First-principles data

| compound | space group | system | method | result | expt. |
|---|---|---|---|---|---|
| Ba3Zr2O7 | I4/mmm | - | DFT (r2SCAN) | calculated minimum direct band gap 3.83 eV | - |
| MgCd2Te2S | Cmc2_1 | - | hybrid DFT (HSE06) | calculated minimum direct band gap 2.31 eV; calculated band-gap energy (incl. SOC) 2.11 eV | - |
| Rb4SiTe4 | P42/nmc | - | hybrid DFT (HSE06) | calculated minimum direct band gap 2.54 eV; calculated band-gap energy (incl. SOC) 2.36 eV | - |
| HgCd2Se3 | Cc | - | DFT (r2SCAN) | calculated minimum direct band gap 0.45 eV | - |
| BiScTe3 | R3m | - | r²SCAN+rVV10 | calculated minimum direct band gap 1.23 eV | - |
| BaSn3O4 | P-3 | - | hybrid DFT (HSE06) | calculated minimum direct band gap 2.79 eV; calculated band-gap energy (incl. SOC) 2.66 eV | - |
| Ca4AsCl5 | C2/m | - | hybrid DFT (HSE06) | calculated minimum direct band gap 2.63 eV | - |
| Ag2TeBr6 | R-3 | - | hybrid DFT (HSE06) | calculated minimum direct band gap 2.93 eV; calculated band-gap energy (incl. SOC) 2.52 eV | - |
| B1 strontium oxide | - | no spin | DFT (r2SCAN) | calculated minimum direct band gap 3.88 eV | SrO (NaCl structure, Fm-3m): smallest direct gap 5.79 eV (2 K, at X) |
| CsCeS2 | R-3m | - | DFT (r2SCAN) | calculated minimum direct band gap 0.81 eV; calculated band-gap energy (incl. SOC) 0.76 eV | - |
| Li5AlSi2O8 | P21 | - | hybrid DFT (HSE06) | calculated minimum direct band gap 6.57 eV | - |
| Ba2GeAs2 | P2_1/c | - | hybrid DFT (HSE06) | calculated minimum direct band gap 1.17 eV; calculated band-gap energy (incl. SOC) 0.91 eV | - |
| ordered Mg0.8Zn0.2Se | Cmc2_1 | - | hybrid DFT (HSE06) | calculated minimum direct band gap 3.39 eV | - |
| Ag2MgSiSe4 | I-42m | - | hybrid DFT (HSE06) | calculated minimum direct band gap 1.86 eV; calculated band-gap energy (incl. SOC) 1.78 eV | - |
| Zn3WN4 | Pmn2_1 | - | hybrid DFT (HSE06) | calculated minimum direct band gap 4.04 eV; density 7.36 g/cm3; energy above the convex hull of competing phases -126 meV/atom | - |
| Sr5CaO6 | C2/m | - | hybrid DFT (HSE06) | calculated minimum direct band gap 4.95 eV; calculated band-gap energy (incl. SOC) 4.82 eV | - |